First-principles data

baddeleyite-type hafnium(IV) oxide, As(O) defect, 3-fold Hf-coordinated O site, mean distance 2.08 Å, total magnetic moment 1 μB for q = +2 and 0 μB for q = +1, metastable configuration for q = +1 by HISS (remark: it has rearranged away from the named sites; one charge is never the lowest (negative U); the host also self-traps holes; such values missed their lab check) → vertical emission energy if radiative (hole capture at charge +1) 2.30 eV, vertical photoionization energy (hole release from charge +2) 4.28 eV